Crystal  Space group  Functional  Result
MgNi5Al6  Cmmm  r2SCAN meta-GGA  nearest neighbours (Ni–Al) 2.44 Å; nearest neighbours (Mg–Al) 2.61 Å
FeInTeO₆  P4₂nm, no. 102  r²SCAN+U  nearest neighbours (Te–O) 1.93 Å; nearest neighbours (Fe–O) 2.03 Å; nearest neighbours (In–O) 2.12 Å
La2Rh4Sb3Te  P-4m2  r2SCAN meta-GGA  nearest neighbours (Rh–Sb) 2.60 Å; nearest neighbours (Rh–Te) 2.61 Å; nearest neighbours (La–Rh) 3.42 Å
TaNbMoRh  P4mm, no. 99  r2SCAN meta-GGA  nearest neighbours (Nb–Mo) 2.74 Å; nearest neighbours (Ta–Mo) 2.75 Å; nearest neighbours (Ta–Rh) 2.77 Å
NbPd₂Pt  I4/mmm, no. 139  r2SCAN meta-GGA  nearest neighbours (Nb–Pt) 2.75 Å; nearest neighbours (Pd–Pd) 2.75 Å
K₃TcO₅  P3₁21, no. 152  r2SCAN meta-GGA  nearest neighbours (Tc–O) 1.78 Å; nearest neighbours (K–O) 2.62 Å
PtAlRhO6  P-31c  r2SCAN meta-GGA  nearest neighbours (Al–O) 1.88 Å; nearest neighbours (Pt–O) 1.98 Å; nearest neighbours (Rh–O) 1.98 Å
Mn3Pt  P63/mmc  r2SCAN meta-GGA  nearest neighbours (Mn–Mn) 2.69 Å; nearest neighbours (Mn–Pt) 2.73 Å